{"compound": "luzonite (Cu3AsS4)", "system": "As-site P, 1-in-4 replacement", "method": "r2SCAN+rVV10", "substitutional energy [eV]": -0.61}
{"compound": "YCuOSe", "space_group": "P4/nmm", "system": "Cu-site Ni, 1-in-8 replacement", "method": "r2SCAN+rVV10", "substitutional energy [eV]": 0.64}